Computed values

| crystal | system | method | remark | intrinsic coercive field from the maximum slope of the switching path, forward [MV/cm] | intrinsic coercive field from the maximum slope of the switching path, backward [MV/cm] |
|---|---|---|---|---|---|
| polar orthorhombic (Pca21) ZrO2 with Sc on 6.25% of the cation sites, compensating vacancies on 1.56% of the O sites and uncompensated vacancies on 3.12% of the O sites | stress-free, one quasi-random Zr30Sc2O61 cell, uniform polarization reversal with oxygen crossing the cation planes, through Pbcm | DFT (LDA) | the same calculation in r2SCAN+rVV10 missed its lab check; real films switch at far lower fields | 13.1 | 12.7 |
| P-doped wurtzite Al0.67Sc0.33N (2.08% anion substitution) | stress-free, one quasi-random Al32Sc16PN47 cell, uniform polarization reversal through the layered hexagonal structure | r2SCAN+rVV10 | this method missed its lab check; real films switch at far lower fields | 14.5 | 14.0 |